1. InGaZnO4 in the amorphous phase, O atom (bonded to 1 In, 1 Ga and 1 Zn; to 1 In, 1 Ga and 2 Zn without the defect; 2.72 Å from the defect) at interstitial H (charge +1; as a hydroxyl; nearest metals Zn at 2.5 Å, In at 2.6 Å, Ga at 3.0 Å, In at 3.0 Å and In at 3.2 Å): r²SCAN (remark: not checked against measurements; a learned potential made the glass; includes a lasting rearrangement of the glass; without the cell's charged background, about 0.2 eV higher per unit of positive charge; with the core hole its sign may differ) O 1s binding energy shift in the initial-state approximation, relative to the O mean in the pristine film -0.42 eV, ΔE_B(O 1s, initial state) with respect to the same site in the defect-free cell -0.54 eV